hafnium zirconate (HfZrO4) (Pc), W-Y pair (WHf–YHf), polar orthorhombic phase, Hf and Zr in alternate (001) planes, charge -1, spin 1, about C1 symmetry, nucleus: Zr with 7 O at 2.04 to 2.31 Å, 3.43 Å from the atom with the most spin by PBEsol on HSE06 geometries (remark: hardly checked against measurements for such a metal; the isotropic part lacks core polarization) -> ⁹¹Zr anisotropic hyperfine coupling constant b (A∥ = a + 2b) -0.53 MHz
monoclinic ZrO2 (P21/c), Cl on O's site next to Sc on Zr's site, charge -1, spin 1/2, on the O site with 3 Zr at a mean 2.09 Å, about C1 symmetry, nucleus: Zr with 7 O at 2.05 to 2.30 Å, 3.29 Å from the atom with the most spin by DD-PBE0 on HSE06 geometries (remark: hardly checked against measurements for such a metal; the orbital term is left out, and may be large; the isotropic part lacks core polarization) -> ⁹¹Zr anisotropic hyperfine coupling constant b (A∥ = a + 2b) -0.87 MHz
zircon-type ZrSiO4, P-vacancy pair (PSi–VSi), charge 0, spin 1/2, about Cs symmetry, nucleus: Zr with 8 O at 2.11 to 2.27 Å, 4.83 Å from the atom with the most spin by DFT-HSE06 (remark: the isotropic part lacks core polarization) -> ⁹¹Zr anisotropic hyperfine coupling constant b (A∥ = a + 2b) 0.02 MHz
aluminium nitride (AlN), Zr-vacancy pair (ZrAl–VN), charge -1, spin 1/2, about Cs symmetry, nucleus: Zr with 4 N at 2.12 to 2.86 Å, part of the defect and with the most spin by DFT-HSE06 (remark: hardly checked against measurements for such a metal; the orbital term is left out, and may be large; the isotropic part lacks core polarization) -> ⁹¹Zr anisotropic hyperfine coupling constant b (A∥ = a + 2b) -30.4 MHz